{"compound": "palladium selenite", "space_group": "C2/m, no. 12", "system": "absolute temperature 300 K", "method": "r2SCAN+rVV10", "frequency below which heat is carried in 100 nm grains (50%) [cm-1]": 61, "frequency below which heat is carried in 100 nm grains (90%) [cm-1]": 239}
{"compound": "BeMgS2", "space_group": "Cm, no. 8", "method": "DFT (r2SCAN)", "static dielectric constant": 7.3}
{"compound": "C49 hafnium disilicide", "space_group": "Cmcm, no. 63", "method": "DFT (r2SCAN)", "remark": "without LO-TO splitting", "highest zone-center phonon frequency [cm⁻¹]": 454}
{"compound": "In2Zn2S5", "space_group": "R3m, no. 160", "method": "r2SCAN+SOC", "remark": "The undoped crystal's own electrons and holes change the coefficient by 10 μV/K or more up to 10¹⁹ per cm³ at 600 K and up to 10¹⁹ at 900 K, and the second set's often at heavier doping and lower temperature too. Those values, of which some even have their sign reversed, hang on the gap, and on giving electrons and holes the same relaxation time. r2SCAN usually makes a gap too narrow. HSE06 gives these bands a gap of 0.85 eV", "undoped Seebeck coefficient (a, 300 K) [μV/K]": -273, "undoped Seebeck coefficient (a, 600 K) [μV/K]": -108, "undoped Seebeck coefficient (a, 900 K) [μV/K]": -58, "undoped Seebeck coefficient (c, 300 K) [μV/K]": -681, "undoped Seebeck coefficient (c, 600 K) [μV/K]": -386}
{"compound": "BaBiSbO6", "space_group": "P-31c", "system": "at 300 K", "method": "DFT (r2SCAN)", "median free path (heat carriers) [nm]": 26, "median speed (heat carriers) [km/s]": 2.2, "median lifetime (heat carriers) [ps]": 13}
{"compound": "ScAgSe2", "space_group": "P-3m1, no. 164", "system": "hole carriers", "method": "r2SCAN+SOC", "remark": "The undoped crystal's own electrons and holes change the coefficient by 10 μV/K or more up to 10¹⁸ per cm³ at 900 K, and the second set's often at heavier doping and lower temperature too. Those values hang on the gap, and on giving electrons and holes the same relaxation time. r2SCAN usually makes a gap too narrow. HSE06 gives these bands a gap of 1.38 eV", "Seebeck coefficient at 600 K (doping 1e+18 per cm³) [μV/K]": 486, "Seebeck coefficient at 600 K (doping 1e+19 per cm³) [μV/K]": 299, "Seebeck coefficient at 600 K (doping 1e+20 per cm³) [μV/K]": 182, "Seebeck coefficient at 600 K (doping 1e+21 per cm³) [μV/K]": 121}
{"compound": "BiSrLi", "space_group": "Pnma, no. 62", "method": "r2SCAN+SOC", "remark": "The undoped crystal's own electrons and holes change the coefficient by 10 μV/K or more up to 10¹⁸ per cm³ at 600 K and up to 10¹⁹ at 900 K, and the second set's often at heavier doping and lower temperature too. Those values hang on the gap, and on giving electrons and holes the same relaxation time. r2SCAN usually makes a gap too narrow. HSE06 gives these bands a gap of 0.50 eV", "undoped conductivity over relaxation time (a, 300 K) [×10¹⁸ per Ω m s]": 0.00039, "undoped conductivity over relaxation time (a, 600 K) [×10¹⁸ per Ω m s]": 0.067, "undoped conductivity over relaxation time (a, 900 K) [×10¹⁸ per Ω m s]": 0.48, "undoped conductivity over relaxation time (b, 300 K) [×10¹⁸ per Ω m s]": 0.00030, "undoped conductivity over relaxation time (b, 600 K) [×10¹⁸ per Ω m s]": 0.067, "undoped conductivity over relaxation time (b, 900 K) [×10¹⁸ per Ω m s]": 0.55}
{"compound": "CrBa3O6", "space_group": "Cmc21, no. 36", "method": "DFT (r2SCAN)", "remark": "signs depend on the cell's orientation", "Pockels coefficient (r33) [pm/V]": 10.7, "Pockels coefficient (r51) [pm/V]": -6.35, "Pockels coefficient (r13) [pm/V]": -6.23, "Pockels coefficient (r42) [pm/V]": -3.37, "Pockels coefficient (r23) [pm/V]": 0.54}
{"compound": "Ga2InSb3", "space_group": "Cc, no. 9", "system": "electrons in the conduction band", "method": "r2SCAN+SOC", "remark": "The undoped crystal's own electrons and holes change the coefficient by 10 μV/K or more up to 10¹⁸ per cm³ at 600 K and up to 10¹⁹ at 900 K, and the second set's often at heavier doping and lower temperature too. Those values hang on the gap, and on giving electrons and holes the same relaxation time. r2SCAN usually makes a gap too narrow. HSE06 gives these bands a gap of 0.40 eV", "Seebeck coefficient at 300 K (doping 1e+18 per cm³) [μV/K]": -68, "Seebeck coefficient at 300 K (doping 1e+19 per cm³) [μV/K]": -83, "Seebeck coefficient at 300 K (doping 1e+20 per cm³) [μV/K]": -84}
{"compound": "Na3TlO2", "space_group": "Pnma", "system": "electrons", "method": "r2SCAN+SOC", "Seebeck coefficient at 300 K (doping 1e+18 per cm³) [μV/K]": -533, "Seebeck coefficient at 300 K (doping 1e+19 per cm³) [μV/K]": -336, "Seebeck coefficient at 300 K (doping 1e+20 per cm³) [μV/K]": -153, "Seebeck coefficient at 300 K (doping 1e+21 per cm³) [μV/K]": -30}
{"compound": "HgAsP", "space_group": "R3m, no. 160", "method": "r2SCAN+rVV10", "remark": "without LO-TO splitting", "highest zone-center phonon frequency [cm⁻¹]": 428}
{"compound": "CoScC2", "space_group": "P4/nmm, no. 129", "method": "DFT (r2SCAN)", "resistivity at 300 K (a) [μΩ cm]": 14, "resistivity at 300 K (c) [μΩ cm]": 8.4}
{"compound": "Mn3Ir", "space_group": "P63/mmc", "method": "DFT (r2SCAN)", "percent change of axes for 1 percent of volume (a)": 0.33, "percent change of axes for 1 percent of volume (c)": 0.33}
{"compound": "CdPb2O2Cl2", "space_group": "C2/m, no. 12", "method": "r2SCAN and r2SCAN+rVV10", "electronic permittivity": 4.51, "ionic permittivity": 10.6, "refractive index": 2.12, "birefringence": 0.101, "reflectance below the gap": 0.129, "electronic polarisability [Å³ per formula unit]": 19.3}
{"compound": "Mn2CoAl", "space_group": "F-43m", "method": "DFT (r2SCAN)", "rms displacement along one axis at 298 K (Mn) [Å]": 0.066, "rms displacement along one axis at 298 K (Co) [Å]": 0.066, "rms displacement along one axis at 298 K (Al) [Å]": 0.071}
{"compound": "TiAgF5", "space_group": "Immm, no. 71", "method": "r2SCAN+SOC", "undoped carriers of each sign (900 K) [per cm³]": 2.2e+16}
{"compound": "magnesium orthovanadate", "space_group": "R-3m, no. 166", "system": "absolute temperature 300 K", "method": "DFT (r2SCAN)", "cubic forces at classical thermal displacements percent of harmonic": 15, "four phonon percent of heat carrying phonons scattering": 5, "tunnelling percent of conductivity": 5}
{"compound": "MgAg2GeS4", "space_group": "Pmn21, no. 31", "system": "hole carriers", "method": "r2SCAN+SOC", "highest power factor over relaxation time (300 K) [×10¹⁰ W/(m K² s)]": 11, "highest power factor over relaxation time (600 K) [×10¹⁰ W/(m K² s)]": 25, "highest power factor over relaxation time (900 K) [×10¹⁰ W/(m K² s)]": 33}
{"compound": "ScLu3O6", "space_group": "R-3, no. 148", "method": "DFT (r2SCAN)", "vibrational free energy (50 K) [meV/atom]": 61, "vibrational free energy (100 K) [meV/atom]": 59, "vibrational free energy (200 K) [meV/atom]": 50, "vibrational free energy (298 K) [meV/atom]": 32, "vibrational free energy (600 K) [meV/atom]": -58, "vibrational free energy (1000 K) [meV/atom]": -234}
{"compound": "PtZrSi", "space_group": "Pnma, no. 62", "system": "electrons in the conduction band", "method": "HSE06+SOC", "Seebeck coefficient at 600 K (doping 1e+18 per cm³) [μV/K]": -19, "Seebeck coefficient at 600 K (doping 1e+19 per cm³) [μV/K]": -20, "Seebeck coefficient at 600 K (doping 1e+20 per cm³) [μV/K]": -34, "Seebeck coefficient at 600 K (doping 1e+21 per cm³) [μV/K]": -42}
{"compound": "CuCaGe2O6", "space_group": "P21/c, no. 14", "system": "absolute temperature 300 K", "method": "DFT (r2SCAN)", "median free path (heat carriers) [nm]": 23, "median speed (heat carriers) [km/s]": 2.9, "median lifetime (heat carriers) [ps]": 6.6}
{"compound": "thallium thiocyanate", "space_group": "Pbcm, no. 57", "method": "DFT (r2SCAN)", "electronic permittivity": 4.43, "ionic permittivity": 17.3, "refractive index": 2.10, "birefringence": 0.245, "reflectance below the gap": 0.127, "electronic polarisability [Å³ per formula unit]": 11.1}
{"compound": "MnSr6N5", "space_group": "P63/mcm, no. 193", "method": "DFT (r2SCAN)", "rms displacement at 298 K (Sr, c) [Å]": 0.097, "rms displacement at 298 K (Sr, perpendicular to c) [Å]": 0.098, "rms displacement at 298 K (Mn, c) [Å]": 0.083, "rms displacement at 298 K (Mn, perpendicular to c) [Å]": 0.073, "rms displacement at 298 K (N, c) [Å]": 0.118, "rms displacement at 298 K (N, perpendicular to c) [Å]": 0.094}
{"compound": "Ca2Ga2SiO8H2", "space_group": "I-42m, no. 121", "system": "hole carriers", "method": "HSE06+SOC", "remark": "The holes are so heavy that they may hop rather than move in bands, which the calculation assumes", "Seebeck coefficient at 600 K (doping 1e+18 per cm³) [μV/K]": 819, "Seebeck coefficient at 600 K (doping 1e+19 per cm³) [μV/K]": 621, "Seebeck coefficient at 600 K (doping 1e+20 per cm³) [μV/K]": 422, "Seebeck coefficient at 600 K (doping 1e+21 per cm³) [μV/K]": 221}